Relaxed structures from a DFT study of interstitial C at the metastable form of the coincidence interface of Si-terminated NiSi2(111) with N-terminated TiN(111)

They can include metastable forms and reference structures, such as a clean host or a free molecule. Learned potentials proposed many of the starting structures, and made any amorphous part.

A slab (CN48Ni36Si72Ti36), relaxed in r2SCAN with the first 45 atoms held:
193
Lattice="9.52 3.2978 0 -7.616 6.5957 0 0 0 37.06" pbc="T T F"
Ti 0.23 1.734 12.432
Ti 2.212 3.739 12.417
Ti -0.53 4.455 12.404
Ti -3.425 4.989 12.533
Ti -6.394 5.539 12.548
Ti -2.58 2.3 12.554
Ti 7.956 2.834 12.62
Ti 5.018 3.283 12.619
Ti 4.136 5.991 12.556
Ti 1.374 6.605 12.563
Ti -1.523 7.114 12.591
Ti -4.482 7.619 12.559
N 1.815 2.122 13.595
N -0.968 2.896 13.588
N 1.079 4.915 13.586
N 6.617 3.94 13.657
N -1.768 5.422 13.721
N 0.097 7.712 13.653
N -2.883 8.163 13.653
N 0.018 0.171 13.757
N -3.869 3.402 13.806
N 3.673 4.339 13.753
N -4.79 5.954 13.805
N 2.978 7.175 13.816
Si -5.063 4.414 14.689
Si 0.92 1.249 14.901
Si -1.271 4.122 14.89
Si 2.285 4.577 14.89
Si 6.45 4.294 15.331
Si 0.495 7.688 15.328
Si -3.096 7.839 15.33
Ni -3.22 3.271 15.869
Ni -4.995 6.576 15.873
Ni 2.54 6.683 15.871
Ni 0.652 3.313 16.087
Ni 8.339 3.252 16.106
Ni 4.474 3.402 16.109
Ni -1.339 6.583 16.13
Si -1.232 2.18 16.622
Si 2.574 2.246 16.631
Si 0.606 5.511 16.635
Si 6.363 2.216 16.683
Si -3.17 5.428 16.709
Si 4.391 5.565 16.71
Si 2.633 8.836 16.715
N 0.004 0.005 6.516
N 4.776 1.657 6.526
N 1.918 2.202 6.501
N -0.951 2.755 6.5
N -3.806 3.307 6.519
N 6.666 3.852 6.528
N 3.822 4.405 6.516
N 0.963 4.964 6.5
N -1.897 5.512 6.512
N -4.75 6.052 6.518
N 2.866 7.16 6.52
N 0.007 7.714 6.527
Ti 1.592 0.56 7.322
Ti -1.262 1.106 7.331
Ti 3.501 2.759 7.33
Ti 0.643 3.308 7.298
Ti -2.212 3.86 7.318
Ti -5.069 4.407 7.335
Ti 5.407 4.955 7.342
Ti 2.549 5.504 7.322
Ti -0.311 6.058 7.326
Ti -3.167 6.611 7.337
Ti 1.592 8.251 7.342
Ti 6.355 2.208 7.362
N 0.315 1.654 8.839
N 2.24 3.851 8.838
N -0.625 4.419 8.835
N -2.55 2.21 8.867
N 7.932 2.768 8.886
N 5.084 3.297 8.885
N -3.481 4.959 8.879
N -6.343 5.508 8.884
N 4.133 6.052 8.883
N 1.288 6.621 8.866
N -1.567 7.161 8.881
N -4.426 7.689 8.865
Ti 0.004 0.009 10.014
Ti 1.914 2.191 9.978
Ti -0.959 2.764 9.974
Ti -3.813 3.311 10.034
Ti 3.82 4.406 10.013
Ti 0.976 4.969 9.973
Ti -1.896 5.513 9.998
Ti -4.752 6.045 10.036
Ti 2.873 7.165 10.043
Ti 6.653 3.862 10.066
Ti 0.024 7.721 10.062
Ti -2.845 8.239 10.06
N 1.581 0.55 11.249
N 0.642 3.307 11.178
N -2.216 3.876 11.239
N 2.562 5.498 11.249
N 6.355 2.213 11.346
N 3.509 2.708 11.268
N -5.07 4.407 11.297
N 8.212 4.426 11.269
N 5.385 4.945 11.301
N -0.27 6.092 11.258
N -3.146 6.6 11.29
N 1.592 8.277 11.301
Si -3.196 3.299 18.178
Si -5.03 6.577 18.18
Si 2.561 6.649 18.179
Si 0.653 3.314 18.3
Si 8.324 3.317 18.313
Si 4.426 3.356 18.315
Si -1.274 6.561 18.331
Ni -1.291 2.228 19.023
Ni 2.563 2.164 19.026
Ni 6.364 2.219 19.012
Ni 0.684 5.54 19.04
Ni -3.179 5.467 19.084
Ni 4.428 5.548 19.076
Ni 2.597 8.811 19.09
Si 0.638 1.125 19.796
Si -1.239 4.412 19.796
Si 2.549 4.39 19.791
Si 6.344 4.425 19.79
Si -3.151 7.688 19.798
Si 0.665 7.723 19.807
Si -5.063 4.409 19.859
Si -1.26 2.218 21.354
Si 2.562 2.184 21.355
Si 6.372 2.219 21.355
Si -3.167 5.494 21.387
Si 0.661 5.517 21.366
Si 4.449 5.521 21.378
Si 2.573 8.8 21.395
Ni 0.639 1.117 22.139
Ni -1.242 4.415 22.131
Ni 2.55 4.373 22.12
Ni 6.361 4.422 22.117
Ni -3.135 7.705 22.13
Ni 0.65 7.716 22.15
Ni -5.059 4.401 22.196
Si -3.144 3.312 22.934
Si 0.639 3.308 22.936
Si 4.474 3.311 22.904
Si 8.25 3.32 22.919
Si -5.051 6.617 22.896
Si -1.248 6.605 22.935
Si 2.547 6.583 22.898
Si 0.638 1.123 24.49
Si -5.06 4.408 24.503
Si -1.261 4.411 24.496
Si 2.544 4.38 24.47
Si 6.382 4.431 24.466
Si -3.128 7.717 24.474
Si 0.641 7.704 24.494
Ni 4.501 3.331 25.207
Ni 8.248 3.324 25.233
Ni -5.037 6.629 25.188
Ni 2.544 6.561 25.189
Ni -3.155 3.317 25.252
Ni 0.622 3.308 25.265
Ni -1.254 6.603 25.256
Si 2.57 2.23 25.93
Si 2.561 8.801 25.883
Si 4.459 5.522 26.044
Si -1.27 2.204 26.098
Si 6.384 2.213 26.078
Si -3.177 5.523 26.066
Si 0.64 5.492 26.076
Si 4.538 3.36 27.57
Si 2.511 6.612 27.563
Si -5.084 6.663 27.647
Si 0.598 3.223 27.749
Si -3.195 3.329 27.653
Si 8.313 3.356 27.726
Si -1.265 6.602 27.652
Ni 2.651 2.315 28.12
Ni 2.561 8.761 28.052
Ni -3.193 5.515 28.337
Ni 4.403 5.586 28.338
Ni -1.365 2.239 28.361
Ni 0.629 5.525 28.351
Ni -1.237 8.795 28.358
Si 2.507 4.451 29.031
Si -1.279 4.425 29.083
Si -3.157 7.697 29.116
Ni 0.83 1.043 29.164
Si 6.353 4.362 29.19
Si -5.144 4.495 29.187
Si 0.742 7.762 29.176
Si 2.563 1.89 30.431
Si 2.605 8.93 30.393
C 3.146 3.621 30.556
Si 4.5 4.831 30.678
